| crystal | system | method | remark | Hill-averaged bulk modulus [GPa] | Hill average of the shear modulus, μH [GPa] |
|---|---|---|---|---|---|
| monoclinic (P21/c) HfO2 with Mg on 6.25% of the cation sites and Mo on 6.25% of the cation sites | stress-free, one quasi-random Hf28Mg2Mo2O64 cell | r2SCAN+rVV10 | not checked against measurements | 177 | 95 |
| polar orthorhombic (Pca21) HfO2 with Sr on 3.12% of the cation sites and W on 3.12% of the cation sites | stress-free, one quasi-random Hf30SrWO64 cell | DFT-HSE06 | not checked against measurements | 192 | 108 |
| polar o-ZrO2 co-doped on the cation sublattice with Al (3.12%) and V (3.12%) | zero stress, one Zr30AlVO64 special quasirandom structure (SQS) | DFT-HSE06 | not checked against measurements | 182 | 90 |
| N/H anion-site codoped P21/c monoclinic HfO2 at 3.12% and 3.12% of anion sites respectively | Hf32O60N2H2 periodic cell, no epitaxial constraint, relaxed lattice | r2SCAN+rVV10 | not checked against measurements | 213 | 103 |
| Pca2_1 ZrO2:(La,Sc) with 3.12% La and 3.12% Sc on the cation sublattice and 1.56% charge-compensating V_O on the O sublattice | zero stress, one Zr30LaScO63 special quasirandom structure (SQS) | r2SCAN+rVV10 | not checked against measurements | 200 | 102 |
| HfO2 (polar orthorhombic, No. 29) doped with Al on 6.25% of cation sites and H on 3.12% of anion sites | zero stress, one Hf30Al2O62H2 special quasirandom structure (SQS) | r2SCAN+rVV10 | not checked against measurements | 213 | 111 |
| polar orthorhombic (Pca21) Hf0.25Zr0.75O2 with Y on 6.25% of the cation sites and compensating vacancies on 1.56% of the O sites | stress-free, one quasi-random Zr23Hf7Y2O63 cell | DFT-HSE06 | not checked against measurements | 206 | 102 |
| (Sr, W)-codoped t-ZrO2 (P42/nmc) with dopants on 6.25% and 6.25% of cation sites, respectively | zero stress, one Zr28Sr2W2O64 special quasirandom structure (SQS) | r2SCAN+rVV10 | not checked against measurements | 171 | 54 |
| polar o-HfO2 co-doped on the cation sublattice with Ga (9.38%) and V (9.38%) | zero stress, one Hf26Ga3V3O64 special quasirandom structure (SQS) | DFT (LDA) | not checked against measurements; uncertain, as one strain is very soft | 202 | 81 |
| polar o-Hf0.5Zr0.5O2 co-doped on the cation sublattice with Sc (12.5%) and W (6.25%) | zero stress, one Hf13Zr13Sc4W2O64 special quasirandom structure (SQS) | DFT-PBEsol | not checked against measurements | 189 | 99 |
| ZrO2 (polar orthorhombic, No. 29) doped with Sc on 6.25% of cation sites and Cl on 3.12% of anion sites | zero stress, one Zr30Sc2O62Cl2 special quasirandom structure (SQS) | DFT (LDA) | not checked against measurements | 209 | 103 |
| polar o-ZrO2 co-doped on the cation sublattice with Sc (12.5%) and Mo (6.25%) | zero stress, one Zr26Sc4Mo2O64 special quasirandom structure (SQS) | DFT-r2SCAN | not checked against measurements; uncertain, as one strain is very soft | 160 | 91 |
| polar o-Hf0.75Zr0.25O2 with 3.12% of the cations replaced by Mg and 1.56% of the O sites left vacant as compensation | zero stress, one Hf23Zr8MgO63 special quasirandom structure (SQS) | DFT-HSE06 | not checked against measurements | 209 | 109 |
| polar orthorhombic (Pca21) HfO2 with Sr on 3.12% of the cation sites, compensating vacancies on 1.56% of the O sites and uncompensated vacancies on 1.56% of the O sites | stress-free, one quasi-random Hf31SrO62 cell | DFT-r2SCAN | not checked against measurements | 207 | 107 |
| monoclinic (P21/c) Hf0.5Zr0.5O2 with Ag on 6.25% of the cation sites and compensating vacancies on 4.69% of the O sites | stress-free, one quasi-random Hf15Zr15Ag2O61 cell | r2SCAN+rVV10 | not checked against measurements | 187 | 86 |
| ZrO2 (polar orthorhombic, No. 29) doped with Y on 3.12% of cation sites and Cl on 1.56% of anion sites | zero stress, one Zr31YO63Cl special quasirandom structure (SQS) | DFT (LDA) | not checked against measurements | 215 | 106 |